Computed values

DFT-r2SCAN predicts that Be₂HgZnTe₂Se₂ in Cm has a volume of 24 Å³/atom.